Simulation summary

formula & space group & system & theory & result & experimental value \\
\hline
VTaC$_{2}$ & P4/mmm & at the lattice parameters of TaNbC$_{2}$ & PET-OMat-S (machine-learned potential) & C$_{44}$ 138.3 GPa & - \\
hexagonal WO3 & P6/mmm & - & MACE-MPA-0 (machine-learned potential) & C$_{44}$ 49.60 GPa; ν (Hill average) 0.251; polycrystalline P-wave velocity 6.917 km s⁻¹; transverse elastic wave velocity in the polycrystal 3.990 km s⁻¹; Θ$_{D}$ (elastic) 526.8 K & WO3 (phase not stated): Debye temperature 380 K (1 to 55 K, calorimetric, heat capacity) \\
Na3LiS4 & P-3m1 & - & SevenNet-l3i5+D3(BJ) (machine-learned potential) & C$_{44}$ 10.75 GPa; ν (Hill average) 0.328; polycrystalline P-wave velocity 4.606 km s⁻¹; transverse elastic wave velocity in the polycrystal 2.330 km s⁻¹; Θ$_{D}$ (elastic) 289.4 K & - \\
Ga$_{2}$InAlO$_{6}$ & R3 & - & MACE-MPA-0 (machine-learned potential) & C$_{44}$ 73.66 GPa; ν (Hill average) 0.300; polycrystalline P-wave velocity 7.002 km s⁻¹; transverse elastic wave velocity in the polycrystal 3.745 km s⁻¹; Θ$_{D}$ (elastic) 571.5 K & - \\
BiLi$_{2}$AsO$_{6}$ & R3 & - & MACE-MPA-0 (machine-learned potential) & C$_{44}$ 7.89 GPa; ν (Hill average) 0.335 & - \\
Al$_{7}$Cu$_{2}$Ru$_{5}$ & P4/mmm & - & PET-OMat-S (machine-learned potential) & C$_{44}$ 103.1 GPa; ν (Hill average) 0.270; polycrystalline P-wave velocity 6.323 km s⁻¹; transverse elastic wave velocity in the polycrystal 3.551 km s⁻¹; Θ$_{D}$ (elastic) 494.3 K & - \\
PtHfSi & F$\bar{4}$3m & - & rVV10 & C$_{44}$ 74.23 GPa; ν (Hill average) 0.331; polycrystalline P-wave velocity 4.506 km s⁻¹; transverse elastic wave velocity in the polycrystal 2.264 km s⁻¹; Θ$_{D}$ (elastic) 281.4 K & - \\
Zn$_{4}$MgS$_{5}$ & I$\bar{4}$m2 & - & MACE-MPA-0 (machine-learned potential) & C$_{44}$ 39.17 GPa; ν (Hill average) 0.321; polycrystalline P-wave velocity 5.416 km s⁻¹; transverse elastic wave velocity in the polycrystal 2.781 km s⁻¹; Θ$_{D}$ (elastic) 337.4 K & - \\
NiRuSi$_{4}$ & R$\bar{3}$m & - & PET-OMat-S (machine-learned potential) & C$_{44}$ 36.71 GPa; ν (Hill average) 0.401; polycrystalline P-wave velocity 6.060 km s⁻¹; transverse elastic wave velocity in the polycrystal 2.464 km s⁻¹; Θ$_{D}$ (elastic) 341.9 K & - \\
Co$_{2}$Li$_{9}$Sr & P6/mmm & - & MACE-MPA-0 (machine-learned potential) & C$_{44}$ 8.25 GPa; ν (Hill average) 0.223; polycrystalline P-wave velocity 3.570 km s⁻¹; transverse elastic wave velocity in the polycrystal 2.132 km s⁻¹; Θ$_{D}$ (elastic) 261.2 K & - \\
GaY$_{4}$N$_{5}$ & R$\bar{3}$m & - & MACE-MPA-0 (machine-learned potential) & C$_{44}$ 71.74 GPa; ν (Hill average) 0.314; polycrystalline P-wave velocity 6.366 km s⁻¹; transverse elastic wave velocity in the polycrystal 3.317 km s⁻¹; Θ$_{D}$ (elastic) 461.4 K & - \\
Ge$_{2}$S$_{3}$Se & P3m1 & - & PBE+D3(BJ) & C$_{44}$ 10.99 GPa & - \\